Simulation summary

monoclinic In₂GaAlO₆ (Cm, no. 8) (+1.6% uniaxial strain parallel to [010]) was studied in DFT (PBE), where its lattice parameter along the a axis equals 12.51 Å, its lattice constant b equals 3.290 Å, its length of lattice vector c equals 6.031 Å, its calculated density equals 5.709 g/cc, its average nearest-neighbor distance equals 1.931 Å and its shortest bond length from O to its first coordination sphere equals 1.802 Å.
Within PET-OMat-S (machine-learned potential), trigonal CoNiCu₂ (P3m1, no. 156) is found to have a lowest ω_opt(Γ) (< 0 if imaginary) of 82.28 cm-1.
A 2D sheet of HfPt₂SSe₅ (uniaxial strain of -1% parallel to the shortest primitive vector) was studied in HSE06@PBE, where its computed band gap equals 1.38 eV.
Within r2SCAN+D3(BJ), Mo2Se3Te (Imm2) is found to have an electron effective mass of 0.70 mₑ.
trigonal ReWS₃Se (P3m1, no. 156) was studied in LDA (VWN), where its electronic DOS g(E_F) equals 0.516 states/eV per atom and its largest atomic spin magnetic moment equals 0.300 μB.
Within DFT (PBE), rhombohedral ordered AlP₀.₅As₀.₅ (R3m, no. 160) is found to have a directionally averaged hole effective mass (harmonic mean) of 0.282 mₑ.
Within DFT (PBEsol), tetragonal NaLi₂CuO₂ (I4mm, no. 107) (+3% biaxial (001) strain at constant perpendicular cell length) is found to have an average nearest-neighbor distance of 1.949 Å, a shortest bond length from Cu to its first coordination sphere of 1.800 Å and a longest Cu–neighbour distance in the first coordination sphere of 1.816 Å.
tetragonal TiO₂ (P4₂/mnm, no. 136) (lattice parameters set to SnO₂ values) was studied in DFT (PBE) (remark: doubtful), where its electron effective mass equals 1.12 mₑ. Measurements on unstrained TiO2 (anatase, I41/amd) find an electron mass of 1 m_e (smallest effective mass, slightly oxygen-deficient).
Within MACE-MPA-0 (machine-learned potential), AlB2P2Sb (P3m1) is found to have a ΔH_f of 0.01 eV per atom.
monoclinic In₄GaBSb₆ (Cm, no. 8) was studied in r2SCAN meta-GGA, where its N(E) within ~0.4 eV of E_F equals 0.074 states/eV per atom.
orthorhombic HfTi₂NbSi₈ (Amm2, no. 38) was studied in SevenNet-l3i5 (machine-learned potential), where its G_VRH equals 70.33 GPa and its Hill-averaged Young's modulus equals 182.3 GPa.
rhombohedral ordered In₀.₄Ga₀.₆P (R3m, no. 160) (-2.25% biaxial (0001) strain at constant perpendicular cell length) was studied in DFT (PBEsol), where its directionally averaged hole effective mass (harmonic mean) equals 0.213 mₑ, its energy difference ΔE with respect to the unstrained lattice equals 13.55 meV per atom and its average in-plane stress (tensile positive) equals -4.526 GPa.